Computed values

Cu2ZnO4 (No. 227) by r2SCAN shifted to the HSE06 gap → direct absorption coefficient at 589 nm 0.00 per μm, η_max of an ideal 0.5 μm thick solar cell (direct transitions only) 10.4 %
MnIn2O4 (Fd-3m) by r2SCAN+U shifted to the HSE06 gap → direct absorption coefficient at 589 nm 0.00 per μm, η_max of an ideal 0.5 μm thick solar cell (direct transitions only) 13.3 %
half-Heusler LiCdSb by r2SCAN+rVV10 shifted to the HSE06 gap → direct absorption coefficient at 589 nm 15 per μm, η_max of an ideal 0.5 μm thick solar cell (direct transitions only) 29.7 %
BaCaAuBi (No. 216) by r2SCAN shifted to the HSE06 gap+SOC → direct absorption coefficient at 589 nm 62 per μm, η_max of an ideal 0.5 μm thick solar cell (direct transitions only) 12.3 %
Y3Ag3Bi4 (No. 220) by r2SCAN+rVV10 shifted to the HSE06 gap → direct absorption coefficient at 589 nm 71 per μm, η_max of an ideal 0.5 μm thick solar cell (direct transitions only) 23.1 %
Ba2CrPuO6 (No. 225) by r2SCAN+U shifted to the HSE06 gap → direct absorption coefficient at 589 nm 0.00 per μm, η_max of an ideal 0.5 μm thick solar cell (direct transitions only) 2.2 %
Sr2GaRuO6 (No. 225) by r2SCAN shifted to the HSE06 gap → direct absorption coefficient at 589 nm 0.00 per μm, η_max of an ideal 0.5 μm thick solar cell (direct transitions only) 6.4 %
Sr2BiInO6 (No. 201) by r2SCAN shifted to the HSE06 gap → direct absorption coefficient at 589 nm 0.00 per μm, η_max of an ideal 0.5 μm thick solar cell (direct transitions only) 7.6 %
LiTcF6 (No. 225) by r2SCAN shifted to the HSE06 gap → direct absorption coefficient at 589 nm 23 per μm, η_max of an ideal 0.5 μm thick solar cell (direct transitions only) 7.7 %
elemental silicon by r2SCAN shifted to the HSE06 gap → direct absorption coefficient at 589 nm 0.00 per μm, η_max of an ideal 0.5 μm thick solar cell (direct transitions only) 0.5 %
Rb3HPo (No. 221) by r2SCAN shifted to the HSE06 gap+SOC → direct absorption coefficient at 589 nm 0.00 per μm, η_max of an ideal 0.5 μm thick solar cell (direct transitions only) 15.1 %
BaSrAuBi (F-43m) by r2SCAN shifted to the HSE06 gap+SOC → direct absorption coefficient at 589 nm 59 per μm, η_max of an ideal 0.5 μm thick solar cell (direct transitions only) 13.0 %
RbAsCl6 (No. 216) by r2SCAN+rVV10 shifted to the HSE06 gap → direct absorption coefficient at 589 nm 0.00 per μm, η_max of an ideal 0.5 μm thick solar cell (direct transitions only) 6.9 %
HfVRhAl (No. 216) by r2SCAN shifted to the HSE06 gap → direct absorption coefficient at 589 nm 9.6 per μm, η_max of an ideal 0.5 μm thick solar cell (direct transitions only) 26.6 %
Cd3ZnSe4 (No. 215) by r2SCAN+rVV10 shifted to the HSE06 gap → direct absorption coefficient at 589 nm 4.8 per μm, η_max of an ideal 0.5 μm thick solar cell (direct transitions only) 27.7 %
Rb4AgNp3O12 (Im-3m) by r2SCAN shifted to the HSE06 gap → direct absorption coefficient at 589 nm 0.00 per μm, η_max of an ideal 0.5 μm thick solar cell (direct transitions only) 1.9 %
half-Heusler TaIrGe by r2SCAN shifted to the HSE06 gap → direct absorption coefficient at 589 nm 0.00 per μm, η_max of an ideal 0.5 μm thick solar cell (direct transitions only) 7.5 %
zinc(II) oxide (No. 216) by r2SCAN shifted to the HSE06 gap → direct absorption coefficient at 589 nm 0.00 per μm, η_max of an ideal 0.5 μm thick solar cell (direct transitions only) 14.2 %
Cs2KScAt6 (No. 225) by r2SCAN shifted to the HSE06 gap+SOC → direct absorption coefficient at 589 nm 0.00 per μm, η_max of an ideal 0.5 μm thick solar cell (direct transitions only) 9.4 %
Sr2NiTiO6 (No. 225) by r2SCAN+U shifted to the HSE06 gap → direct absorption coefficient at 589 nm 6.6 per μm, η_max of an ideal 0.5 μm thick solar cell (direct transitions only) 16.9 %
KLi3U4S12 (No. 204) by r2SCAN shifted to the HSE06 gap → direct absorption coefficient at 589 nm 0.00 per μm, η_max of an ideal 0.5 μm thick solar cell (direct transitions only) 11.8 %
Th3P4-type trizirconium tetranitride by r2SCAN shifted to the HSE06 gap → direct absorption coefficient at 589 nm 0.091 per μm, η_max of an ideal 0.5 μm thick solar cell (direct transitions only) 8.4 %
K2GaNpO6 (No. 225) by r2SCAN shifted to the HSE06 gap → direct absorption coefficient at 589 nm 0.00 per μm, η_max of an ideal 0.5 μm thick solar cell (direct transitions only) 2.3 %
half-Heusler HfCoBi (F-43m) by r2SCAN shifted to the HSE06 gap → direct absorption coefficient at 589 nm 12 per μm, η_max of an ideal 0.5 μm thick solar cell (direct transitions only) 13.3 %